silicon monovacancy near the interface of SiO<sub>2</sub> with the (111) face of silicon, Si side of interface 1, 1.9 Å in, site bound to 4 Si | TASK (remark: one site in one model; a nearby site is lower; a lower state of another sort isn't counted; the carrier is trapped on other atoms nearby; the same calculation in HSE06 missed its lab check) | U_eff (q = -1) -0.19 eV
antipolar orthorhombic (Pbca) Hf0.5Zr0.5O2 with Pr on 6.25% of the cation sites and compensating vacancies on 1.56% of the O sites, stress-free, one quasi-random Hf15Zr15Pr2O63 cell | r2SCAN+rVV10 | effective coordination of Pr atoms 6.5 | average bond length l<sub>av</sub> of Pr 2.358 Å | effective coordination of Hf atoms 6.8 | average bond length l<sub>av</sub> of Hf 2.134 Å | effective coordination of Zr atoms 6.7 | average bond length l<sub>av</sub> of Zr 2.146 Å
magnesium oxide, Ge atom occupying a Mg lattice site, charge +1, spin 1/2, about Oh symmetry, nucleus: Mg with 6 O at 2.07 to 2.13 Å, 3.01 Å from the atom with the most spin, mean of 12 alike | PBEsol on HSE06 geometries (remark: this charge is never the stable one; the isotropic part lacks core polarization) | isotropic hyperfine constant a(²⁵Mg) 0.26 MHz | b(²⁵Mg) = (A∥ − a)/2 -0.08 MHz
bare Au(111), Cl atom (in ClH2Si; bonded to Si) of the adsorbed product of the step SiH2Cl2 → SiH2Cl* + Cl*, coverage 0.86 per nm² | RPBE ΔSCF on r2SCAN+rVV10 geometries (remark: its lab check passed, but had no case like this; the real surface's full reconstruction is left out; the product may have lower forms) | Cl 2p3/2 BE (vs. E<sub>F</sub>, one-point calibration to experiment) 198.77 eV